First-principles data

- Pt3AuPb4 [P-3m1], (11-21)-oriented surface: r2SCAN surface energy per unit area 0.76 J/m2
- YMg5 [P21/m]: r2SCAN formation energy per atom -0.06 eV/atom
- Rb2CdZn5O7 [Pmn21]: r2SCAN+rVV10 magnetic moment 0.00 Bohr magnetons per atom
- In3SbAs2 [Cmc21]: r2SCAN+rVV10 theoretical density 5.66 g/cm^3, formation energy ΔEcp relative to the most competing phases 16 meV atom⁻¹, cohesive energy (E_coh) 3.10 eV/atom
- Y3IrTe2 [P-3m1], element: Ir: r2SCAN surface energy for the energetically favored orientation and termination 0.73 J/m2, work function of the most stable termination of the lowest-energy surface 5.48 eV, top-view Ir coverage of the most stable facet 0.00 %
- Li3Sb(OH)6Cl2 [P63mc]: r2SCAN+rVV10 magnetic moment 0.00 Bohr magnetons per atom
- CsTa8Si2Te8 [P422]: r2SCAN magnetic moment 0.00 Bohr magnetons per atom
- GdMnHf16(CN2)9N18 [P3]: HSE06 computed bandgap energy 1.77 eV